Simulation summary

*CCH₂CH₂CCCHCHC + *O → *CCHCH₂CCCHCHC + *OH on Ru(0001) by rev-vdW-DF2 (remark: this method missed its lab check) → activation barrier from the separately adsorbed reactants 1.65 eV
reaction Mo((CH3)3CN)2(N(CH3)2)2* + O* → Mo(CH3C(CH2)(CH3)N)((CH3)3CN)(N(CH3)2)2* + OH* on Mo(110) precovered with 9.1 O per nm², surface cell area 1.75 nm² by rev-vdW-DF2 (remark: this method missed its lab check on clean surfaces' barriers; the layer rearranges into a higher form than its reference, and a lower one may exist) → activation barrier from the separately adsorbed reactants 1.74 eV